Simulation summary

- alpha-gallium oxide, Sb replacing Ga, charge state +2: r2SCAN meta-GGA Sb–O distance to the 3 nearest O neighbors 1.95 angstrom, stretching force constant between antimony and each of its 3 nearest oxygen atoms 14.7 eV/Å², Sb–O distance (4th to 6th nearest O atoms) 2.02 angstrom, radial spring constant between antimony and the 4th to 6th closest oxygen atoms 9.4 eV/Å²